{"compound": "bare 4H-SiC(11-20)", "system": "recoil ejection of Si from the surface, Si atom 0.23 Å below the topmost atom, with 3 Si-C bonds to the surface, 14.0 eV recoil along the outward surface normal, 1.07 nm² cell, 0 K, single trajectory", "method": "r2SCAN molecular dynamics", "greatest force pulling the Si back [eV/Å]": 4.98, "rise of the Si at the greatest force [Å]": 2.05, "angle of its flight from the normal (as the Si comes clear) [degrees]": 40, "kinetic energy of its lateral motion (as the Si comes clear) [eV]": 0.56, "kinetic energy of the slab (as the Si comes clear) [eV]": 0.98, "largest displacement in the slab (as the Si comes clear) [Å]": 0.72}